amorphous In-Ga oxide (In:Ga = 1:5), O atom (bonded to 1 In and 2 Ga; 3.98 Å from the defect) at an O vacancy (charge 0; the missing O was bonded to 1 In and 3 Ga; nearest metals Ga at 1.3 Å, In at 2.2 Å, Ga at 2.4 Å, Ga at 3.0 Å and In at 3.5 Å) by DFT (r2SCAN) (remark: such values missed their lab check; a learned potential made the glass) -> ¹⁷O quadrupole coupling C_Q (eQV_zz/h) 5.43 MHz, EFG tensor asymmetry 0.32
isolated Ar⁰–K⁰ atom pair, lowest state found, E(AB) − E(A) − E(B) by scalar-relativistic LDA (remark: not checked against measurements) -> pair potential V(r) at r = 0.45 Å 1064.0 eV, pair potential V(r) at r = 0.5 Å 805.9 eV, pair potential V(r) at r = 0.6 Å 495.3 eV, pair potential V(r) at r = 0.7 Å 326.3 eV, pair potential V(r) at r = 0.8 Å 214.2 eV, pair potential V(r) at r = 0.9 Å 139.0 eV
amorphous SiO₂ with a surface F coverage of 4.1 nm⁻², etch step (*O)2SiF2 + HF(g) → (*O)SiF3 + *OH (HF breaking the Si-O back bond), Si center, neighbors before reaction F (1.56 Å), F (1.58 Å), O (1.60 Å) and O (1.61 Å), scission of the 1.61 Å bond, 1.45 nm² cell by HSE06-D3(BJ)//r2SCAN+rVV10 with a ωB97M-V cluster correction (remark: not checked against measurements; one patch of a glass that a learned potential made; one site of one small amorphous model; the surface is metastable, as it has a lower form) -> E_ads of the reactant (negative if bound) -0.23 eV, product energy relative to the separated reactants -0.34 eV
substitutional W on the In site near the amorphous Al₂O₃/bixbyite In₂O₃(001) interface, located in bixbyite-type In₂O₃ at a distance of 6.6 Å from interface 1 by TASK (remark: one site in one model; the same calculation in HSE06 missed its lab check) -> ε(+3/+2) relative to the valence band maximum of bixbyite In₂O₃ 2.12 eV
Σ5 (310)[001] symmetric tilt GB in CsCl-type RuAl with Si on Ru sites, areal solute density 3.55 atoms/nm² by DFT (r2SCAN) -> shortest silicon-ruthenium distance 2.32 Å, shortest silicon-aluminum distance 2.43 Å, net Bader charge of the Si solute atom 0.09 e, solute-induced expansion normal to the boundary (relative to the clean boundary) 0.06 Å
cristobalite-like GeSe2 (I-42d), Zr on Ge's site by hybrid DFT (HSE06) (remark: a further charge may be stable) -> highest stable charge q 0.00 e, q_min (lowest stable charge state) -2 e
chlorinated monoclinic HfO₂(-111) (2.3 terminal + 6.9 bridging Cl nm⁻²), etch step *HfCl2 + *O + HF(g) + HF(g) → *HfCl2-F + *O-H + HF(g) (HF splitting its H-F bond over HfCl2 and O, with a second HF as the proton's relay), at a site where one Hf atom starts bonded to O at 1.98, O at 2.03, O at 2.06, O at 2.17, O at 2.31, Cl at 2.42, Cl at 2.73 Å, 1.31 nm² cell by r2SCAN+rVV10 (remark: includes the strain of a crowded layer) -> new Hf–F bond length in the product 2.24 Å, new O–H bond length in the product 0.98 Å
gaseous HfCpCl, name: chloro(cyclopentadienyl)hafnium by PBE0-D3(BJ)//ωB97X-D3(BJ) (remark: not checked against measurements) -> anion vertical electron detachment energy (VEDE) 0.65 eV
BNB adsorbed on Ir(211) by rev-vdW-DF2 -> minimum bond length from adsorbed-species boron to surface iridium 2.06 Å, minimum bond length from adsorbed-species nitrogen to surface iridium 2.31 Å, r_max(B–N), adsorbate-internal bonds 1.43 Å
pristine TiN(100), Si2Cl6 adsorbed, 1.16 nm² supercell, gas pressure 10 Pa by transition-state theory on rev-vdW-DF2//r2SCAN+rVV10 (remark: not checked against measurements; the adsorbed molecule has a nearly broken bond) -> log10(θ) at adsorption-desorption equilibrium for the intact molecule, 250 °C, reactions ignored 0.0
amorphous MoO3 with 4.1 OH per nm² (a model of molybdenum's native oxide), bis(tert-butylimido)bis(dimethylamido)molybdenum adsorbed, 1.46 nm² cell by r2SCAN+rVV10 (remark: an electron probably moves on adsorption; one patch of a glass that a learned potential made; the adsorbed molecule is an ion) -> μ_cell(after adsorption) − μ_cell(before adsorption), positive for the positive end outward 1.34 e Å, zero-point energy (ZPE) contribution to the adsorption energy 0.05 eV, adsorption entropy from harmonic vibrational frequencies at 250 °C and 1 bar -227 J/(mol K)
gas-phase dissociative electron attachment e⁻ + MoMeF3 → MoF3 + CH3⁻ by ωB97M-V//ωB97X-D3(BJ) (remark: not checked against measurements) -> Eth (thermochemical, 0 K) 2.20 eV
Pt (Fm-3m), O interstitial, lowest-energy site, O coordinated by 4 Pt, relative to gas-phase O₂ by PBEsol on rescaled r2SCAN geometries (remark: the same calculation in r2SCAN missed its lab check on heats of solution; run without spin, though r2SCAN would give the crystal moments) -> energy of solution ΔE_sol (ZPE not included) 1.66 eV, ZPE-corrected solution energy (ZPE from r2SCAN) 1.71 eV
amorphous InGaZnO4, Zn atom (bonded to 5 O; 3.39 Å from the defect) at an O vacancy (charge +2; the missing O was bonded to 2 In, 1 Ga and 1 Zn; nearest metals Ga at 2.2 Å, Zn at 2.4 Å, In at 2.4 Å, In at 3.0 Å and Zn at 3.4 Å) by DFT (r2SCAN) (remark: not checked against measurements; a learned potential made the glass; without the cell's charged background, about 0.2 eV higher per unit of positive charge; with the core hole its sign may differ) -> initial-state contribution to the Zn 1s binding energy shift from the average over Zn atoms in the defect-free film -0.29 eV, initial-state ΔBE(Zn 1s) vs. the same atom without the defect 0.13 eV
initially bare wurtzite ZnO(10-10) with 3.0 O per 100 Å² replaced by S, reaction O(surface) + H2S(g) → S(surface) + H2O(g), 1.34 nm² surface cell by HSE06//r2SCAN+rVV10 (remark: not checked against measurements) -> mean energy of reaction for building up this coverage from zero -1.22 eV, mean ΔE_rxn from 1.5 nm⁻² up to this coverage -1.20 eV
zinc-blende CdS (F-43m), Cd-site Ge by DFT (r2SCAN) (remark: this charge state isn't settled) -> Q_Bader(Ge), q = +2 1.45 e, Q_Bader(Ge), q = 0 0.91 e
SiBCN glass (H atomic fraction 8%, model stoichiometry Si₂₈B₂₄N₅₄C₈H₁₀), reaction B-C + NH3 → B-NH2 + H-C of one molecule with one B-C bond, scissile bond 1.72 Å, one site picked for a low-lying TS, B reaction center bound to 1 N and 2 C, departing C bound to 4 B at 87°, 109° and 119° from the scissile bond by r2SCAN+rVV10 (remark: barely checked against measurements; the glass is a bond-switching model; this glass's gap and easiest reactions may be those of defects; probably about 0.2 eV too low, to judge by coupled cluster on molecules) -> transition-state energy relative to the gas-phase molecule and pristine glass -0.25 eV, energy barrier relative to the most stable pre-reaction complex at the bond 1.07 eV
amorphous In-Zn oxide (In:Zn = 1:3), In atom (bonded to 5 O and 1 H; to 6 O without the defect; 1.80 Å from the defect) at an O vacancy holding two H (charge 0; as two H on metals; the missing O was bonded to 3 In and 1 Zn; nearest metals In at 2.1 Å, Zn at 2.1 Å, In at 2.2 Å, In at 2.6 Å and Zn at 2.9 Å) by LAK on r2SCAN geometries (remark: such values missed their lab check, which had only other elements; a learned potential made the glass) -> nuclear quadrupole interaction constant C_Q(¹¹⁵In) -311 MHz
gas-phase reaction CH3NHCN → CH2NCN + H2 by r2SCAN-D4//PBE0-D3(BJ) (remark: not checked against measurements) -> ΔrH(298 K) 123.8 kJ mol⁻¹
gaseous ReI5⁻, quartet, anion of: rhenium pentaiodide by ωB97X-D3(BJ) -> shortest Re–I bond length (central atom to ligand) 2.548 Å, center-to-ligand d_max(Re–I) 2.634 Å, smallest I–Re–I bond angle 89 °, largest I–Re–I bond angle 163 °
TaN (P-62m), V_N–F complex, F coordinated by 5 Ta, vacancy formation energy included, F referenced to F₂ gas and removed N to elemental N by PBEsol on rescaled r2SCAN geometries (remark: not checked against measurements) -> energy of solution ΔE_sol (ZPE not included) 2.58 eV, ZPE-corrected solution energy (ZPE from r2SCAN) 2.60 eV
wurtzite AlN (P6₃mc), O interstitial, charge state -2, C_3v symmetry by HSE06 at r2SCAN's lattice -> ⟨d(O–Al)⟩ over 3 Al neighbors of the defect O 1.791 Å
cleavage of the S(O)H–O bond in gas-phase HSO₂ by ωB97M-V//ωB97X-D3(BJ) (remark: not checked against measurements) -> D_0 3.73 eV
wurtzite BN, 180° domain wall, (10-10) wall plane, IDB* zigzag inversion domain boundary, -4% biaxial strain perpendicular to the c axis by r2SCAN+rVV10 -> mean bond distance around B atoms in the domain interior 1.525 Å, ⟨d(B)⟩ at the DW 1.518 Å, average bond distance around B in the transition state of domain-wall migration 1.507 Å
tetragonal BaTiO₃(001) thin film (space group P4mm) with chromium (001) top and bottom electrodes shorted together, 16 cation planes thick, ending in TiO2 below and BaO above, bcc Cr strained to fit the film, single domain, polarized away from the top interface by r2SCAN+rVV10 (remark: not checked against measurements; an interface reacted; carriers spilled into the film in r2SCAN+rVV10, so barriers and fields reflect a pinned band edge, not the interface) -> mid-film out-of-plane polarization as a fraction of the bulk value 107 %
MoOCl₃* → MoOCl₂* + Cl* on the Si-terminated Mo₃Si(110) surface by optB88-vdW//rev-vdW-DF2 (remark: the same calculation in rev-vdW-DF2 missed its lab check) -> transition-state energy relative to the adsorbed reactant 0.12 eV, energy of the activated complex relative to the reactant in the gas phase -3.06 eV
Si(111), with one H on each top Si atom, etch step (*Si)3Si• + CF4(g) → (*Si)3SiF + CF3(g) (the dangling bond taking F from CF4), 1.15 nm² cell by HSE06-D3(BJ)//r2SCAN+rVV10 (remark: its k-points omit Γ, so the gap may be too wide) -> calculated pre-reaction bandgap of the thin slab with surface states 1.49 eV, highest occupied orbital energy of the initial slab on the absolute vacuum scale -5.30 eV, LUMO level of the slab before the etch step (E_vac = 0) -3.80 eV, calculated electronic gap of the thin slab model at the TS geometry, counting surface states 1.05 eV, calculated electronic gap of the thin product slab (surface states included, no gas-phase products present) 1.84 eV, top of the slab's occupied states relative to vacuum at the end of the step, with any evolved gas removed -5.50 eV
Sc-doped wurtzite AlN with Sc on 27.1% of cation sites, single-domain (0001) epitaxial film, +1% biaxial strain, alloy modeled by one Al₃₅Sc₁₃N₄₈ SQS by DFT-PBEsol (remark: not checked against measurements) -> piezoelectric tensor element e33 2.75 C/m2, piezoelectric tensor element e31 -0.73 C/m2, piezoelectric tensor element e15 -0.21 C/m2, e31,f -2.58 C/m2
ion-pair process e⁻ + GaH(OH₂) → [GaH]⁻ + [H₂O]⁺ + e⁻ (gas phase) by CCSD(T)//ωB97X-D3(BJ) (remark: not checked against measurements) -> Eth (thermochemical, 0 K) 12.66 eV
amorphous Ta₂O₅ with 4.7 OH per 100 Å² of surface, reaction O-H* + MoO2Br2 → O-MoOBr2(OH)*, 1.27 nm² supercell by r2SCAN+rVV10 (remark: one patch of a glass that a learned potential made; other bonds change too; the slab has a lower form) -> dTS(H–O) of the bond formed in the reaction 1.12 Å, dTS(Mo–O) of the bond formed in the reaction 1.84 Å, O–H separation at the saddle point for the bond that breaks 1.28 Å, lower bound on the imaginary frequency of the transition state 354 cm-1
amorphous WO3 with 4.1 OH per nm² (a model of tungsten's native oxide), reaction O-H* + SiMe2(NMe2)2 → O-SiMe2(NMe2)* + HNMe2 (with further changes of bonds; SiMe2(NMe2)2 = bis(dimethylamino)dimethylsilane), 1.46 nm² cell, gas at 10 Pa by transition-state theory on optB88-vdW//r2SCAN+rVV10 (remark: not checked against measurements; one patch of a glass that a learned potential made; other bonds change too) -> Arrhenius activation energy for product desorption into the gas phase at 250 °C 0.48 eV, log10 of the desorption rate constant of the gaseous product in s⁻¹ at 250 °C 11.5
breaking of the Si-O bond in a cluster model of SiO₂, Si(OSiH₃)₂(OH)-OSiH₃, by HF with H₃O⁺ participation in the aqueous phase, 3 additional explicit water molecules, 1 M preassociated etchant, associative pathway by ωB97M-V/C-PCM//B3LYP-D4 (remark: this method missed its lab check; in ωB97M-V/SMD it lies below a neighboring minimum, so is no barrier from that side) -> ΔG(separated reactants → Si-O cleavage TS3) at 25 °C 37.4 kJ mol⁻¹